- tungsten diselenide monolayer contacted by nickel monoaluminide (110): r2SCAN+rVV10 energy per unit area to separate the interface into unrelaxed slabs 0.595 J/m², interface distance d 2.573 Å, WF of the contact 4.893 eV, E_vac(with sheet) − E_vac(without sheet) -0.678 eV
- osmium(0001) deposited on aluminum nitride (11−20): r2SCAN+rVV10 (remark: this method failed its lab check) work of separation W_sep 2.27 J/m², work of adhesion (capped at twice the metal surface energy) 2.27 J/m², contact angle (CA) 112 deg
- cubic rubidium selenide (111)/hexagonal molybdenum disulfide (0001) junction: r2SCAN+rVV10 work of separation W_sep 0.28 J/m², shortest nearest-neighbour distance across the interface 3.55 Å, interface dipole (ID) -1.63 eV
- tetragonal cadmium diarsenide (110) on orthorhombic tin sesquisulfide (001): r2SCAN+rVV10 with HSE06 band edges valence band offset of CdAs2 with respect to Sn2S3 0.75 eV, conduction band offset of CdAs2 with respect to Sn2S3 0.43 eV
- silicon(001)/Zr5Si3 interface, with interfacial O: DFT (r2SCAN) interface energy per unit area 0.12 J/m²
- P63mc ZnO(11-20) on Pa-3 FeS2(100): r2SCAN+rVV10 work of separation W_sep 1.90 J/m², shortest nearest-neighbour distance across the interface 2.16 Å, interface dipole (ID) -0.15 eV
- cubic lanthanum nitride (100)/orthorhombic PtGeSe(010) junction: r2SCAN+rVV10 work of separation W_sep 0.84 J/m², shortest nearest-neighbour distance across the interface 3.14 Å, interface dipole (ID) -2.15 eV
- tetragonal silver indium sulfide (103) on tetragonal silver aluminum selenide (103), fit 4: r2SCAN+rVV10 with HSE06 band edges (remark: not checked against measurements) valence band offset of AgInS2 with respect to AgAlSe2 -0.06 eV, conduction band offset of AgInS2 with respect to AgAlSe2 -0.92 eV
- crystalline titanium trialuminide/a-HfSiO4 interface, with 7 interfacial O atoms per nm²: r2SCAN with HSE06 band edges (remark: a learned potential made the glass; doubtful) hole barrier height 5.005 eV
- 4H-SiC(000-1)/Ti5Sn3 interface: r2SCAN with HSE06 band edges (remark: this method failed its lab check) electron barrier height 1.07 eV, hole barrier height 2.06 eV
- B in place of Si at the interface of TaSi2(10-10) on Si(001), 0.56×10¹⁴ per cm²: DFT (r2SCAN) (remark: a nearly equal site gives another shift; the contact is strongly strained; the reference site may not be converged; an idealized interface; this method failed its lab check) energy of segregation from the silicon interior to the interface -0.62 eV, interfacial segregation energy relative to bulk TaSi2 -0.81 eV
- a-B2O3–molybdenum disulfide monolayer interface: r2SCAN with hybrid band edges (remark: a learned potential made the glass; this method failed its lab check) conduction band offset of B2O3 with respect to MoS2 4.066 eV, valence band offset of MoS2 with respect to B2O3 4.229 eV
- Fe(110) on Mg-ended KMgF3(001) (cubic perovskite structure): r2SCAN+rVV10 with HSE06 band edges electron barrier height 4.33 eV
- titanium disilicide (021) (Cmcm)/rhombohedral lanthanum aluminate (11-20) junction: r2SCAN+rVV10 (remark: this method failed a lab check: work of separation) work of separation W_sep 1.35 J/m²
- amorphous Al0.9Ca0.1O1.45 on 4H-SiC: r2SCAN with hybrid band edges (remark: a learned potential made the glass) valence band offset of 4H-SiC with respect to Al0.9Ca0.1O1.45 3.159 eV
- monoclinic tantalum diantimonide (001)/cubic strontium titanate (100) junction: r2SCAN+rVV10 (remark: this method failed a lab check: work of separation) work of separation W_sep 2.08 J/m²
- junction between indium antimonide and InAs0.125P0.0625Sb0.8125 (substrate: InSb(001)): HSE06+SOC (remark: a layer has next to no gap) conduction band offset of InAs0.125P0.0625Sb0.8125 with respect to InSb -0.203 eV, valence band offset of InSb with respect to InAs0.125P0.0625Sb0.8125 0.021 eV, computed band gap Eg of InSb 0.077 eV, computed band gap Eg of InAs0.125P0.0625Sb0.8125 -0.104 eV
- largely disordered Cd3Al/a-Al2O3 interface, with 7 interfacial O atoms per nm²: DFT (r2SCAN) (remark: a learned potential made the glass) workfunction of the detached gate metal 4.765 eV
- orthorhombic LaRh(010)/cubic cuprous oxide (110) junction: r2SCAN+rVV10 (remark: this method failed a lab check: work of separation) work of separation W_sep 2.46 J/m²
- junction between Ge0.75Si0.25 and Ge0.59375Si0.40625 (substrate: Ge0.59375Si0.40625(001)): HSE06+SOC conduction band offset of Ge0.59375Si0.40625 with respect to Ge0.75Si0.25 -0.111 eV, valence band offset of Ge0.75Si0.25 with respect to Ge0.59375Si0.40625 0.166 eV, computed band gap Eg of Ge0.75Si0.25 0.893 eV, computed band gap Eg of Ge0.59375Si0.40625 0.948 eV
- LaC2 on 6H-SiC(000-1): DFT (r2SCAN) interface energy per unit area 1.74 J/m²
- orthorhombic Cu2CdSiS4(010)/orthorhombic Cu2MgSiS4(010) junction: r2SCAN+rVV10 work of separation W_sep 0.80 J/m², shortest nearest-neighbour distance across the interface 2.30 Å, interface dipole (ID) -0.02 eV
- tetragonal TiAlN2(001) [rock salt (100)]/hexagonal scandium diboride (10-11) junction: r2SCAN+rVV10 work of separation W_sep 2.83 J/m², shortest nearest-neighbour distance across the interface 2.22 Å, work function difference (TiAlN2 minus ScB2) -2.19 eV
- orthorhombic iron carbide (010) on a monoclinic lanthanum disilicate (001) substrate: r2SCAN+rVV10 with HSE06 band edges (remark: this method failed a lab check: a barrier's change between two metals on one substrate) electron barrier height 2.88 eV, hole barrier height 4.07 eV
- hexagonal lead iodide (0001) [4H polytype]/monoclinic lanthanum niobate (22-1) junction: r2SCAN+rVV10 work of separation W_sep 0.40 J/m², shortest nearest-neighbour distance across the interface 2.22 Å, interface dipole (ID) 0.15 eV
- CoSi2 on Si(111), with segregated O: r2SCAN with HSE06 band edges (remark: this method failed its lab check) electron barrier height 0.46 eV, hole barrier height 0.66 eV
- aluminum antimonide (001)/ZrIr2 interface: r2SCAN with HSE06 band edges (remark: this method failed its lab check) electron barrier height 0.98 eV, hole barrier height 0.59 eV
- I-42d ZnSnAs2(110) on P-4m2 AlInP2(112) [zincblende (110)], fit 3: r2SCAN+rVV10 ideal work of separation 1.74 J/m², smallest atom-to-atom distance between the two slabs 2.33 Å, interfacial dipole step Δ_dip 0.00 eV
- cubic gallium phosphide (110) on tetragonal zinc silicon arsenide (110): r2SCAN+rVV10 (remark: not checked against measurements) valence band offset of GaP with respect to ZnSiAs2 -0.36 eV, conduction band offset of GaP with respect to ZnSiAs2 0.09 eV
- orthorhombic CsS(010) on cubic silicon(111): r2SCAN+rVV10 with HSE06 band edges valence band offset of CsS with respect to Si -0.98 eV, conduction band offset of CsS with respect to Si 0.60 eV
- bismuth(0001) deposited on baddeleyite-type hafnium oxide (−111): r2SCAN+rVV10 (remark: this method failed a lab check: a work of adhesion's change between two substrates) work of separation W_sep 0.37 J/m², work of adhesion (capped at twice the metal surface energy) 0.37 J/m², contact angle (CA) 78 deg
- copper(111) deposited on yttrium orthovanadate (110): r2SCAN+rVV10 with HSE06 band edges electron barrier height 0.37 eV